4H-SiC, I on the C site, 4H, C(h) site, q = +3 | r²SCAN + T-matrix (remark: not checked against measurements; the defect's scattering is probably a little low; a charged defect's resonance can depend on the cell's size) | lowest resonant phonon-scattering frequency (sharp or broad, from the scattering phase shifts) 4.1 THz